Calculated properties

crystal; space group; case; theory; remark; result
HfSiO4; I41/amd; F on O's site next to a vacancy of O, in the lowest form on its migration path; DD-r2SCAN; "a rival form or path lies close; not checked against measurements"; "lowest principal value of the elastic dipole (positive if it expands the crystal) (charge +1, Fermi level at the valence band top) -9.3 eV; middle principal value of the elastic dipole (positive if it expands the crystal) (charge +1, Fermi level at the valence band top) -3.8 eV; highest principal value of the elastic dipole (positive if it expands the crystal) (charge +1, Fermi level at the valence band top) -0.4 eV"
a-InGaZnO4 (low density, 5.24 g/cc); -; "O atom (bonded to 3 Ga; 3.68 Å from the defect) at an O vacancy (charge +2; the missing O was bonded to 1 Ga and 3 Zn; nearest metals Zn at 1.8 Å, Ga at 2.0 Å, Zn at 2.8 Å, Zn at 2.8 Å and In at 3.5 Å)"; LAK on r2SCAN geometries; "such values missed their lab check; a learned potential made the glass; includes a lasting rearrangement of the glass"; quadrupole coupling C_Q of ¹⁷O 5.82 MHz
oxidation of the Si-Si bond in the silicon cluster model Si(SiH3)F2-SiH3 by aqueous H2O2/HCl; -; nonconcerted oxidation, 3 additional explicit H₂O, 1 M preformed etchant complex; LC-ωPBE-D3(BJ)/SMD//B3LYP-D4; "this method missed its lab check; in ωB97M-V/SMD it lies below a neighboring minimum, so is no barrier from that side"; Gibbs energy of the first transition state relative to the separated reactants (Si-O forms and H transfer, 25 °C) 49.6 kJ/mol
Σ3 (55-1)/(117)[1-10] ATGB in fcc Cu; -; -; RPBE; not checked against measurements; work of separation 2.19 J/m²
dried amorphous SiO2, with strained, exposed Si and 1.4 free OH per nm²; -; "reaction Hf(NEtMe)4 → Hf(NEtMe)3* + NEtMe* (with further changes of bonds, opening one of the surface's Si-O bonds; Hf(NEtMe)4 = tetrakis(ethylmethylamido)hafnium), 1.45 nm² cell, gas at 10 Pa"; transition-state theory on ωB97M-V//r2SCAN+rVV10; "r2SCAN+rVV10 missed its lab check on sticking probabilities; a higher saddle may lie on the way; an upper limit; no saddle was found; one patch of a glass that a learned potential made; other bonds change too; the slab has a lower form"; "log10 of the net rate per site in s⁻¹, ignoring competing reactions (150 °C) 4.1; log10 of the net rate per site in s⁻¹, ignoring competing reactions (250 °C) 4.1; log10 of the net rate per site in s⁻¹, ignoring competing reactions (350 °C) 4.0; log10 of the net rate per site in s⁻¹, ignoring competing reactions (450 °C) 4.0"
θ-TaN(0001), with a full layer of NH in the places of the next N; -; "surface Ta atom (bonded to 6 N; 4.1 Å below the surface's top heavy atom; one of 12 alike)"; RPBE ΔSCF on r2SCAN+rVV10 geometries; "its lab check passed, but had no case like this; an idealized termination; the slab is probably too thin, so it may be 0.4 eV off"; core-level Ta 4f7/2 binding-energy shift (relative to the substrate's own line) -0.47 eV
Ga adatom on free-standing 1L 1H-WSe2 with a WSe6 nanopore (one W and all six Se bonded to it absent); -; -; r2SCAN+rVV10; "this method missed its lab check; the empty opening is metastable"; "binding energy (at its deepest site, against the free atom, positive if bound) 5.58 eV; energy relative to bulk Ga (at its deepest site) -2.55 eV; energy relative to an adatom on the pristine sheet (at its deepest site) -4.73 eV"
3C-silicon carbide; -; substitutional Ni on the Si site (Ni_Si), net charge +2 per defect, number density 1 x 10^20/cm^3, scattering by free charge carriers excluded; PBEsol (partly with r2SCAN force constants) + T-matrix and Boltzmann transport; "the same calculation in r2SCAN missed its lab check on dopants that give free carriers; may not be converged in the phonon mesh; from a small supercell, whose images affect the defect strongly"; lattice thermal conductivity at 300 K (with only the defect's mass change) 293 W/(m K)